Q: What does GGA-PBEsol give for a (0001)-oriented CoPt2Al4 surface (R-3m) (film thickness 20.3 Å) (remark: doubtful: the average over energy may be far from the value at the Fermi level itself, and can even change the other way)?
A: The density of states within about 0.2 eV of the Fermi level is 0.170 states/eV per atom.

Q: What does HSE06 hybrid DFT give for a (11-20)-oriented Ni2AgIn2 surface (P-3m1) (film thickness 8.6 Å) (remark: doubtful)?
A: The density of states within about 0.2 eV of the Fermi level is 0.436 states/eV per atom.

Task: estimate the HSE12s result for FePd2Zn (P4/mmm).
Answer: density of states within about 0.2 eV of the Fermi level 0.225 states/eV per atom, spin polarisation near the Fermi level -21.37 % and largest spin moment on one atom 3.579 μB

Task: estimate the r2SCAN+D4 result for a (010)-oriented Ag2AsSe3 surface (Imm2) (film thickness 18.0 Å).
Answer: density of states within about 0.2 eV of the Fermi level 0.408 states/eV per atom

Q: What does v2-sregTM give for a (101)-oriented Ca3Y surface (P4/nmm) (film thickness 11.1 Å)?
A: The density of states within about 0.2 eV of the Fermi level is 1.467 states/eV per atom.

Q: What does HSE06 hybrid DFT give for a (001)-oriented CrRh2Te4 surface (C2/m) (film thickness 11.8 Å)?
A: The density of states within about 0.2 eV of the Fermi level is 0.335 states/eV per atom, the spin polarisation near the Fermi level is 28.78 % and the largest spin moment on one atom is 3.437 μB.

Q: What does GGA-PBEsol give for the (100) surface of Au2PdSn (I-4m2) (8.2 Å film) (remark: doubtful)?
A: The density of states within about 0.2 eV of the Fermi level is 0.475 states/eV per atom.

Q: What does DFT-LDA give for the (11-20) surface of CaScCu2Ge2 (P-3m1) (4.2 Å film)?
A: The density of states within about 0.2 eV of the Fermi level is 0.648 states/eV per atom.

Q: What does r2SCAN meta-GGA give for HfRhCuZn (F-43m)?
A: The density of states within about 0.2 eV of the Fermi level is 0.602 states/eV per atom and the mean Fermi velocity is 5.011 10⁵ m/s.

Task: estimate the r2SCAN meta-GGA result for a (110) film of TiTaWAl (about 12 Å thick).
Answer: density of states within about 0.2 eV of the Fermi level 0.691 states/eV per atom

Q: What does GGA-PBEsol give for a (10-10)-oriented Sc3IrO surface (R-3c) (film thickness 5.3 Å)?
A: The density of states within about 0.2 eV of the Fermi level is 0.858 states/eV per atom.

Q: What does r2SCAN+SOC give for a (010)-oriented HfTi2Se surface (Cmcm) (film thickness 14.6 Å)?
A: The density of states within about 0.2 eV of the Fermi level is 0.883 states/eV per atom.

Q: What does MS-B86bl give for a (010)-oriented Ba2AgCu surface (P21/m) (film thickness 9.3 Å)?
A: The density of states within about 0.2 eV of the Fermi level is 0.785 states/eV per atom.

Q: What does GGA-PBEsol give for a (110)-oriented Co4Pt5Ni surface (P4/mmm) (film thickness 3.8 Å)?
A: The density of states within about 0.2 eV of the Fermi level is 1.532 states/eV per atom, the spin polarisation near the Fermi level is -66.61 % and the largest spin moment on one atom is 2.076 μB.

Q: What does GGA-PBEsol give for a (11-20)-oriented SrAuAs surface (P-6m2) (film thickness 6.6 Å)?
A: The density of states within about 0.2 eV of the Fermi level is 0.218 states/eV per atom.

Task: estimate the GGA-PBEsol result for a thin (100)-oriented layer of YTe2 (thickness ≈ 11 Å) (remark: doubtful).
Answer: density of states within about 0.2 eV of the Fermi level 0.395 states/eV per atom

Task: estimate the DFT-LDA result for a (001) film of NiCuTe (about 12 Å thick (on the ordered crystal's own axes), with Ag for the outermost Cu).
Answer: density of states within about 0.2 eV of the Fermi level 0.739 states/eV per atom

Task: estimate the r2SCAN+rVV10 result for Mg4Sc5Rh (P4/mmm) (remark: doubtful).
Answer: density of states within about 0.2 eV of the Fermi level 0.796 states/eV per atom

Q: What does BEEF-vdW give for a thin (100)-oriented layer of RhPd4Ni4 (slab thickness of about 8 Å, surface indexed in the ordered cell) (remark: doubtful: the average over energy may be far from the value at the Fermi level itself, and can even change the other way)?
A: The density of states within about 0.2 eV of the Fermi level is 1.249 states/eV per atom.

Task: estimate the rVV10 result for a sheet of MnCoSe2 (P-4m2) (3 layers) (remark: doubtful).
Answer: density of states within about 0.2 eV of the Fermi level 0.933 states/eV per atom, spin polarisation near the Fermi level -8.64 % and largest spin moment on one atom 2.543 μB

Q: What does HSE06 hybrid DFT give for the (110) surface of Y5Cu4Al (P4/mmm) (7.3 Å film)?
A: The density of states within about 0.2 eV of the Fermi level is 0.651 states/eV per atom.

Task: estimate the DFT-LDA result for a thin (100)-oriented layer of Ni3Ge (approximately 9 Å thick, with Pd on the outermost Ni sites).
Answer: density of states within about 0.2 eV of the Fermi level 0.618 states/eV per atom

Task: estimate the GGA-PBEsol result for a thin (11-20)-oriented layer of BaCu2Al (ca. 13 Å thick, in the ordered crystal's own setting, outermost Ba sites occupied by Sr) (remark: doubtful).
Answer: density of states within about 0.2 eV of the Fermi level 0.753 states/eV per atom

Q: What does HSE06 hybrid DFT give for a (10-10)-oriented MgScGa surface (P63/mmc) (film thickness 12.3 Å) (remark: doubtful)?
A: The density of states within about 0.2 eV of the Fermi level is 0.666 states/eV per atom.